crystal, space group, case, functional, remark, ¹³C isotropic hyperfine parameter a_iso [MHz], dipolar ¹³C hyperfine coupling constant T (A∥ = a_iso + 2T) [MHz]
3C-SiC, F-43m, "Mo on Si's site, 3C polytype, charge +1, spin 1/2, about D2d symmetry, nucleus: C with 3 Si at 1.89 to 1.91 Å and 1 Mo at 1.98 Å, 1.98 Å from the atom with the most spin, mean of 4 alike", r²SCAN on HSE06 geometries, in a test radical the isotropic part was over 25% off the all-electron value, -11.2, 1.77